wolframite-type ScTaO₄ / DFT-PBEsol / energy relative to the P4̄m2 phase -119.3 meV atom⁻¹